formula; case; functional; remark; result
Al1 N1; Ge–Li defect pair (Ge_Al–Li_Al), in its lowest form at each charge; HSE06; not checked against measurements; "(0/-1) charge transition level above the VBM at -1.5% hydrostatic volume change 1.348 eV; (0/-1) charge transition level above the VBM at +1.5% hydrostatic volume change 1.360 eV; (0/-1) charge transition level above the VBM at -2% biaxial strain in the (001) plane 1.465 eV; (0/-1) charge transition level above the VBM at +2% biaxial strain in the (001) plane 1.209 eV; Fermi level above E_V at which the stable charge state changes between 0 and -1, for the lowest-energy defect orientation at -1% strain under uniaxial stress along [100] 1.381 eV; Fermi level above E_V at which the stable charge state changes between 0 and -1, for the lowest-energy defect orientation at +1% strain under uniaxial stress along [100] 1.328 eV"
bixbyite In₂O₃; N–Sn defect pair (N_O–Sn_In), in its lowest form at each charge; HSE06; "the supercell may bias an open shell's anisotropy; not checked against measurements"; "(+1/0) charge transition level above the VBM at -1.5% hydrostatic volume change 1.367 eV; (+1/0) charge transition level above the VBM at +1.5% hydrostatic volume change 1.387 eV; E_v-referenced +1/0 charge-state transition energy at -2% biaxial strain in the (001) plane, most favourable orientation 1.405 eV; E_v-referenced +1/0 charge-state transition energy at +2% biaxial strain in the (001) plane, most favourable orientation 1.400 eV; Fermi level above E_V at which the stable charge state changes between +1 and 0, for the lowest-energy defect orientation at -1% strain under uniaxial stress along [110] 1.384 eV; Fermi level above E_V at which the stable charge state changes between +1 and 0, for the lowest-energy defect orientation at +1% strain under uniaxial stress along [110] 1.381 eV"
4H-SiC; Al–C defect pair (Al_Si–Cᵢ), in its lowest form at each charge; HSE06; not checked against measurements; "(0/-1) charge transition level above the VBM at -1.5% hydrostatic volume change 2.005 eV; (0/-1) charge transition level above the VBM at +1.5% hydrostatic volume change 1.992 eV; (0/-1) charge transition level above the VBM at -2% biaxial strain in the (001) plane 1.844 eV; (0/-1) charge transition level above the VBM at +2% biaxial strain in the (001) plane 1.923 eV; Fermi level above E_V at which the stable charge state changes between 0 and -1, for the lowest-energy defect orientation at -1% strain under uniaxial stress along [100] 1.932 eV; Fermi level above E_V at which the stable charge state changes between 0 and -1, for the lowest-energy defect orientation at +1% strain under uniaxial stress along [100] 1.996 eV"
Ge; In–S defect pair (In_Ge–S_Ge), in its lowest form at each charge; HSE06; -; "(+1/0) charge transition level above the VBM at -1.5% hydrostatic volume change 0.518 eV; (+1/0) charge transition level above the VBM at +1.5% hydrostatic volume change 0.478 eV; E_v-referenced +1/0 charge-state transition energy at -2% biaxial strain in the (001) plane, most favourable orientation 0.394 eV; E_v-referenced +1/0 charge-state transition energy at +2% biaxial strain in the (001) plane, most favourable orientation 0.268 eV; Fermi level above E_V at which the stable charge state changes between +1 and 0, for the lowest-energy defect orientation at -1% strain under uniaxial stress along [110] 0.419 eV; Fermi level above E_V at which the stable charge state changes between +1 and 0, for the lowest-energy defect orientation at +1% strain under uniaxial stress along [110] 0.421 eV"